At the r2SCAN+rVV10 level, the hafnium telluride Hf₅Te₄ in I4/m, #87 shows a shear modulus of 40 GPa and a Young's modulus of 104 GPa. At the r2SCAN meta-GGA level, Ti2Ru in I4/mmm shows an energy of formation of -0.56 eV/atom. According to r2SCAN, against HSE06's band edges, aluminum at an interstitial site (Alᵢ) in cadmium beryllium selenide CdBe₂Se₃ in Fdd2, #43 has a defect's donor level, below the conduction-band bottom of 0.87 eV, a defect's acceptor level, above the valence-band top of 2.81 eV and a defect's deepest level, from the nearer band edge of 1.39 eV. At the r2SCAN meta-GGA level, intermetallic Y₂NbCo₂ in Immm, #71 shows an energy of formation of -0.04 eV/atom. At the r2SCAN meta-GGA level, the (010) face of scandium bismuth telluride Sc₂BiTe in Pbcm, #57 shows a work function of 4.13 eV. At the r2SCAN meta-GGA level, the (001) face of iron zirconium iodide FeZr₃I₃ in P2₁/m, #11 shows an adsorption energy of whole H2 in r2SCAN of -0.11 eV. At the r2SCAN+rVV10 level, the lead bismuth telluride Pb₃Bi₂Te₆ in R3̄m, #166 shows an energy of formation of -0.39 eV/atom. At the r2SCAN meta-GGA level, the (131) face of zirconium selenide Zr₂Se₃ in C2/m, #12 shows a work function of 3.88 eV. According to RPBE, the Sc₃SbTe₂ (011̄2) surface in R3̄m, #166 has an adsorption energy of whole N2 in RPBE of -0.51 eV. At the HSE06+D3 level, AgAlP₂Se₆ in C2, #5 shows a theoretical least direct gap of 2.43 eV, a theoretical band gap with spin-orbit coupling of 2.04 eV, a density of 5.01 g/cm³ and an energy above competing phases of -63 meV/atom. As measured, AgAlP2Se6 (monoclinic) has a band gap of 2.42 eV. According to r2SCAN meta-GGA, the intermetallic Mg₆Al₇ (101̄1) surface in R3̄m, #166 has a work function of 3.72 eV. At the HSE06 hybrid DFT level, the bismuth tin oxide Bi₁₂SnO₂₀ in I23, #197 shows a volume of 16.5 Å³/atom. At the RPA on RPBE's orbitals, for r2SCAN's lowest face level, NaLaPb2 in P4/mmm shows a surface energy by the RPA of 0.70 J/m². According to r2SCAN meta-GGA, L21 Ni₂NbGa has a volume of 13.1 Å³/atom. At the r2SCAN meta-GGA level, the Chevrel-phase LaMo₆S₈ (112̄0) surface (remark: on (11−20), C next to Mo, H to S) shows an energy of CH4's fragments side by side in r2SCAN of 0.96 eV. At the r2SCAN meta-GGA level, the nickel aluminum oxide Ni₂AlO₄ in Fd3̄m, #227 shows a theoretical band gap of 0.00 eV.